Simulation summary

## Zn5Ir6Al (Immm), uniaxial [100] strain of +1%
r2SCAN meta-GGA results
longest Ir–X distance (X = first-shell neighbor): 2.620 Å
mean lateral strain ε_lat: -0.289 %

## Sc3Mn2IrSnGe2 (Amm2)
DFT (PBEsol) results
longest Ir–X distance (X = first-shell neighbor): 2.832 Å

## SrMnIrAs2 (F222)
DFT (PBEsol) results
longest Ir–X distance (X = first-shell neighbor): 2.437 Å

## IrNiPd4 (Amm2), +1.5% biaxial strain in the (001) plane
DFT (PBEsol) results
longest Ir–X distance (X = first-shell neighbor): 2.781 Å
lattice strain perpendicular to the (001) planes: -1.361 %

## CoSb2-type IrN2, -2.25% isotropic strain within the (100) plane
HSE06 hybrid DFT results
longest Ir–X distance (X = first-shell neighbor): 2.077 Å
lattice strain perpendicular to the (100) planes: 0.891 %

## Ti6Co5Ir (Immm), uniaxial [010] strain of +1%
DFT (PBEsol) results
longest Ir–X distance (X = first-shell neighbor): 2.997 Å
mean lateral strain ε_lat: -0.380 %

## Ir5Ni (Amm2), pressure: 4 GPa
r2SCAN meta-GGA results
longest Ir–X distance (X = first-shell neighbor): 2.767 Å
volumetric change: -1.115 %

## Nb2Ru3IrCo2 (Pmm2), pressure: 10 GPa
r2SCAN meta-GGA results
longest Ir–X distance (X = first-shell neighbor): 2.734 Å
volumetric change: -3.216 %